ZrO$_2$:Y (monoclinic P21/c, 6.25 cat.% Y, compensating V_O at 1.56% of O sites, dopants sequentially filling adjacent cation planes ⊥ polar-phase c axis) (no applied stress or strain, modeled with a Zr$_{30}$Y$_2$O$_{63}$ cell) was studied in HSE06 on r2SCAN+rVV10 geometries (remark: not checked against measurements), where its theoretical band gap (counting any defect levels) equals 5.14 eV. rock-salt SrO [Fm-3m] was studied in DD-PBE0 on r2SCAN+rVV10 geometries, where its theoretical band gap equals 5.62 eV. When SrO (Fm-3m) is measured, the band gap is 5.7 eV. Within DD-PBE0 on r2SCAN+rVV10 geometries, the 8-formula-unit BaTiO$_3$ perovskite supercell with 2 Ca substituted for Ba (single stress-free SQS cell, P4mm) (remark: not checked against measurements) is found to have a theoretical band gap of 3.40 eV. anatase-phase TiO$_2$ with 2 Ti replaced by La and 2 O replaced by Cl in a cell of 8 formula units (lowest-energy config. found, stress = 0, SG P$\bar{1}$) was studied in GGA-PBEsol (remark: not checked against measurements; the anatase cell is probably only metastable; the anatase cell is partly reconstructed), where its theoretical band gap equals 2.83 eV.